Calculated properties

With DFT (r2SCAN), we obtain for the (001) face of Co1 Mg2 O4 [#91] a γ$_{surf}$ of 1.24 J/m2. Calculations on the (110) face of Al2 Fe1 Rh1 [#123] with DFT (r2SCAN) yield a γ$_{surf}$ of 2.12 J/m2. With DFT (r2SCAN), we obtain for the (111) face of Au3 Os7 Ta20 [#38] a γ$_{surf}$ of 2.87 J/m2. With r2SCAN+rVV10, we obtain for the (001) face of Bi1 Sb1 Se3 [#11] a γ$_{surf}$ of 0.12 J/m2.